Ag16SiGe [C2/m] by HSE12s → computed energy band gap 0.0 eV
tetragonal CaPd4In2 [P42/mnm] by r²SCAN → computed energy band gap 0.0 eV
orthorhombic Rh5Sn [Cmmm] by HSE06 → computed energy band gap 0.0 eV
Ta5W4 [I4/mmm], (110) surface, 13.7 Å film by HSE06 → computed energy band gap 0.0 eV